DFT results

* α-quartz SiO2 (P3221), Be on Si's site, net spin 1 μB at charge -1 and 0 μB at charge -2: HISS (remark: such values missed their lab check) emission linewidth at 0 K for electron capture by the -1 charge state 0.75 eV
* Mo((CH3)3CN)2(N(CH3)2)2 adsorbed on Mo(110) precovered with 9.1 H per nm², 1.75 nm² cell: rev-vdW-DF2 q_ads (Bader) -1.44 e, ΔΦ (after minus before adsorption) -1.22 eV, highest unscaled harmonic adsorbate frequency ω_max 3070 1/cm
* clean (0001) facet of Ru, reaction Ru(EtCp)(dmpd) → C14H19Ru* + H* (by C-H scission; Ru(EtCp)(dmpd) = (2,4-dimethylpentadienyl)(ethylcyclopentadienyl)ruthenium) at a full inhibitor layer of (dimethylamino)trimethylsilane (bound by SiMe3(NMe2) → SiC5H14N* + ½ H2; 1.9 per nm²), 1.57 nm² supercell, gas pressure 10 Pa: transition-state theory on rev-vdW-DF2//r2SCAN+rVV10 (remark: not checked against measurements; the inhibitors move aside, over an unknown barrier; with estimated vibrations) kB T² d ln k/dT for the reaction from the adsorbed state at 250 °C 1.03 eV, base-10 logarithm of the unimolecular rate constant from the adsorbed state in s⁻¹ at 250 °C 4.1, lg(k_rev/s⁻¹), T = 250 °C 0.7, log10 of the reactive uptake coefficient at 250 °C -10.1
* Sn_Rh in Rh(100) (site depth 1.8 Å): BEEF-vdW on rescaled rev-vdW-DF2 geometries (remark: the same calculation in rev-vdW-DF2 missed its lab check on pure metals) E_f(Sn_Rh) with μ_Sn from solid α-Sn and μ_Rh from solid Rh -0.72 eV, seg. energy (ref. like site at depth 3.7 Å, negative favors this site) -0.16 eV
* Ga-doped wurtzite AlN with Ga on 8.33% of cation sites, zero stress, single Al44Ga4N48 SQS, monodomain state: HSE06 (remark: not checked against measurements) piezoelectric coefficient e33 1.44 C/m², piezoelectric coefficient e31 -0.59 C/m², piezoelectric coefficient e15 -0.33 C/m², effective thin-film piezoelectric coefficient e31,f -0.99 C/m²
* CF2 on chlorinated monoclinic HfO2(-111) with 2.3 terminal and 6.9 bridging Cl per nm², coverage 0.76 per nm², reacted: split into CFCl (with Cl from the surface, on Hf) and F (on Hf), 1 C-F bond opened: r2SCAN+rVV10 (remark: not checked against measurements; other products may be lower) reactive adsorption energy from the gas (negative if exothermic) -1.00 eV
* clean Si0.5Ge0.5(001)-2×1, strained to the lattice of Si (−2.0%), reaction SiH2Cl2(g) → SiHCl2* + H* (dissociative adsorption) at the two atoms of one dimer (bare Ge and bare Ge), 2.36 nm² cell: transition-state theory on rev-vdW-DF2//r2SCAN+rVV10 (remark: r2SCAN+rVV10 missed its lab check on barriers; one random arrangement of the alloy) base-10 logarithm of the rate constant (s⁻¹) at 800 °C, with the adsorbed state as the initial state 8.8, base-10 logarithm of the rate constant (s⁻¹) at 1000 °C, with the adsorbed state as the initial state 9.3
* clean (110) facet of W, reaction Mo(cht)(CO)3 → C10H7MoO3* + H* (by C-H scission; Mo(cht)(CO)3 = tricarbonyl(cycloheptatriene)molybdenum) at a full inhibitor layer of (dimethylamino)trimethylsilane (bound by SiMe3(NMe2) → SiC5H14N* + ½ H2; 2.0 per nm²), in-plane cell area 1.48 nm²: r2SCAN+rVV10 (remark: not checked against measurements; the inhibitors move aside, over an unknown barrier) transition-state energy referenced to the reactants at infinite separation 0.79 eV, activation energy from the adsorbed state 1.43 eV, change in transition-state energy on inhibition, inhibited minus uninhibited, most favourable site on each surface 6.90 eV, ΔE_rxn (separated reactants → adsorbed products) -0.23 eV
* CHCHCC adsorbed on Cu(111): rev-vdW-DF2 (remark: this method missed its lab check) formation energy relative to CH4(g) and H2(g) 6.82 eV
* ZnGaInO4 (P2/m, monoclinic), defect pair of a vacancy on the oxygen sublattice and silicon at the gallium position, cation-ordered structure, O site coordinated by 2 Ga + 2 Zn, average distance 1.99 Å, total magnetic moment 1 μB for q = +2 and 0 μB for q = +1, metastable configuration for q = +2: DD-r2SCAN (remark: one charge is never the lowest (negative U); the pair isn't bound at some charges) trap level Et − Ev (2+/+) 2.35 eV, trap depth Ec − Et (2+/+) 1.73 eV
* Li–Co pair (neutral atoms, isolated), projectile: Co, target: Li at rest, energy: lab frame, scattering: classical, potential: repulsive part, state: lowest found: scalar-relativistic r2SCAN (remark: not checked against measurements) elastic stopping cross section at 949 eV 255 eV Å², elastic stopping cross section at 2848 eV 389 eV Å², elastic stopping cross section at 9492 eV 534 eV Å², elastic stopping cross section at 28475 eV 615 eV Å²
* reaction Ni(acac)2* → Ni(CH3C(O)CC(CH3)O)(acac)* + H* on Al/Ni-terminated NiAl(110) precovered with 2.4 CH3 per nm², 1.64 nm² cell, acac: acetylacetonate: RPBE//rev-vdW-DF2 (remark: any barrier to entering the layer is left out) apparent activation energy relative to the gas-phase reactant 2.71 eV
* C at the asymmetric 31° grain boundary (-5 -3 4)/(-3 2 1) in θ-CuAl2, lowest arrangement found, 1.81 solute atoms per nm²: r²SCAN (remark: not checked against measurements) average segregation energy per impurity atom with respect to its preferred site in bulk CuAl2 (negative = favourable) -0.80 eV
* splitting of chemisorbed SiHF into adsorbed SiH and a fluorine adatom on Si-terminated TaSi2(10-12): optB88-vdW//rev-vdW-DF2 (remark: the same calculation in rev-vdW-DF2 missed its lab check; the surface itself rearranges) energy barrier for the surface reaction from the adsorbed initial state 0.64 eV
* amorphous Al2O3 with 7.2 OH per nm², reaction O-[C3H9Si]* + MoO2Br2 → O-MoO2Br* + [C3H9Si]Br at a full inhibitor layer of (dimethylamino)trimethylsilane (bound by SiMe3(NMe2) + H* → SiC3H9* + C2H7N; 2.7 per nm²), less one molecule per cell,, 1.11 nm² cell: r2SCAN+rVV10 (remark: one patch of a glass that a learned potential made; the slab has a lower form) Bader atomic charge of the O atom taking part in the reaction, at the transition state -1.37 e, Bader atomic charge of the Si atom taking part in the reaction, at the transition state 2.85 e, Bader atomic charge of the Mo atom taking part in the reaction, at the transition state 2.51 e, Bader atomic charge of the Br atom taking part in the reaction, at the transition state -0.61 e
* otherwise H-passivated Si(110) surface, reaction SnH3* → SnH* + H2(g) (elimination from an adsorbed fragment; the group's H leaves with one of its own H atoms) at two bonded surface atoms (Si-SnH3 and Si-H), in-plane supercell area 1.25 nm²: transition-state theory on HSE06-D3(BJ)//r2SCAN+rVV10 (remark: not checked against measurements; a higher saddle may lie on the way; the surface rearranged as it relaxed) log10 k (k in s⁻¹) at 400 °C 3.2, log10 k (k in s⁻¹) at 600 °C 5.6, log10 k (k in s⁻¹) at 800 °C 7.0, log10 k (k in s⁻¹) at 1000 °C 8.1
* MoP (P-6m2, hexagonal), aluminum diffusion via vacancies, substitutional on the Mo site, paired with V_Mo: RPBE on r2SCAN geometries (remark: not checked against measurements; a structure wasn't relaxed in its final electronic state) binding energy of the solute–vacancy pair (positive values mean binding) 0.23 eV
* anatase-type TiO2 containing 1 oxygen vacancy and 2 Ti-site Dy for every 12 formula units, lowest-energy config. found, stress σ = 0, s.g. P1: r2SCAN+rVV10 (remark: not checked against measurements; the anatase cell is partly reconstructed) shortest cell length 3.591 angstrom, middle value of the three lattice constants 3.620 angstrom, length of the longest cell axis 10.755 angstrom, V per formula unit 33.98 Å³, largest atomic shift from an ideal position 1.31 angstrom
* Ga4Cr (Im-3m, cubic), r2SCAN-relaxed structure: HSE06 (remark: its Fermi surface is small, so slight doping could change this greatly) ⟨vF⟩ 4.84 ×10⁵ m/s
* amorphous Ta2O5 with 4.7 OH per nm², MoCl5 adsorbed on a full inhibitor layer of aniline (bound by aniline + OH* → C6H6N* + H2O; 3.9 per nm²), 1.27 nm² cell: transition-state theory on rev-vdW-DF2//r2SCAN+rVV10 (remark: not checked against measurements; its electronic state is in doubt; one patch of a glass that a learned potential made; the adsorbed precursor is ionized, so this holds only at about one per cell; the slab has a lower form; with estimated vibrations) activation energy of non-dissociative desorption at 400 °C (Arrhenius) 0.55 eV, log10 of the rate coefficient for molecular desorption in s⁻¹ at 250 °C 11.1, log10 of the rate coefficient for molecular desorption in s⁻¹ at 400 °C 12.3, log10 of the rate coefficient for molecular desorption in s⁻¹ at 550 °C 13.0
* a free-standing (001) film of 4 cation layers cut from tetragonal (P42/nmc) ZrO2, indexed on a 3.6 × 3.6 × 5.2 Å cell, in-plane lattice relaxed, with areas as cut, bare: one-shot HSE06 on r2SCAN+rVV10 orbitals and geometries (remark: not checked against measurements; the film left that phase as it relaxed, and what it became depends on the search) slab energy in excess of the bulk crystal divided by the total area of both surfaces 0.783 J m-2, energy measured from that of the bulk P21/c monoclinic structure 412.4 meV per cation
* AlN(0001) with 75% of the top-layer Al atoms terminated by OH and 25% by H2O, etch step *Al + *OH + HF(g) + HF(g) → *Al-F + HF(g) + H2O(g) (HF turning OH into H2O, with a second HF as the proton's relay), A_cell = 1.00 nm²: HSE06-D3(BJ)//r2SCAN+rVV10 (remark: not checked against measurements; a higher saddle may lie on the way; other bonds change too; the polar slab has an unscreened field; the saddle covers only a later part of the step; the saddle covers only part of the step; the surface is metastable, as it has a lower form) backward activation energy Ea,b (adsorbed products as reference) 0.68 eV
* m-ZrO2(010) with TiN(001) top and bottom electrodes and 5.5 additional O atoms per nm², La on Zr's site (2.8 Å into the monoclinic ZrO2(010) from the electrode's outer plane; nearest its centre are La at 0.0 Å, O at 2.2 Å and O at 2.3 Å) in a stack: PBEsol on r2SCAN geometries (remark: atoms' shifts narrowly missed their lab check; one small model of the interface; includes a wider rearrangement of the stack) initial-state shift in the 1s binding energy of one oxygen atom caused by the defect centered 2.2 Å away -0.24 eV, defect-induced initial-state O 1s binding-energy shift for one atom 2.3 Å from the defect center (lower-valued of 2 site types at that distance) -0.34 eV, defect-induced O 1s core-level binding energy shift (initial-state approximation, single atom at 2.3 Å from the defect centre, higher-valued of 2 groups there) -0.23 eV, initial-state shift in the 1s binding energy of one oxygen atom caused by the defect centered 2.4 Å away -0.19 eV, initial-state shift in the 1s binding energy of one oxygen atom caused by the defect centered 2.5 Å away -0.11 eV, initial-state shift in the 1s binding energy of one oxygen atom caused by the defect centered 2.6 Å away -0.23 eV
* the gas-phase ion-pair formation e⁻ + Cr(OH) → Cr⁺ + OH⁻ + e⁻: r2SCAN-D4//ωB97X-D3(BJ) (remark: not checked against measurements) thermochemical threshold at 0 K 9.37 eV